Calculated properties

crystal & space group & system & functional & result \\
\hline
LaNi4Sn2 & I4/mcm & interstitial C & r2SCAN meta-GGA & binding energy of one added C atom -1.68 eV; volume that one added C atom takes up 11.6 Å³; change of the cell's net moment with one C atom added 0.00 μB \\
trigonal Ac$_3$O$_4$ & #162 & - & r2SCAN meta-GGA & volume 20.4 Å³/atom \\
Ti6CN3 & P21/m & - & r2SCAN meta-GGA & bulk modulus 214 GPa \\
orthorhombic MgCdS$_2$ & #33 & - & r2SCAN+rVV10 & magnetic moment 0.00 μB/atom \\
cubic Tl$_2$Zr$_2$O$_7$ & #227 & - & r2SCAN meta-GGA & magnetic moment 0.00 μB/atom \\
(010)-oriented orthorhombic MoB$_2$O$_6$ surface & #31 & - & r2SCAN+U & surface energy 0.30 J/m2 \\
tetragonal Ba$_5$Sr$_2$O$_5$(O$_2$)$_2$ & #139 & - & r2SCAN meta-GGA & formation energy -2.53 eV/atom \\
orthorhombic Cu$_2$MgGeSe$_4$ & #31 & - & the study of doping limits (r2SCAN+rVV10, against HSE06's band edges) & p-type doping limit above the valence-band top 0.06 eV; n-type doping limit below the conduction-band bottom 0.69 eV \\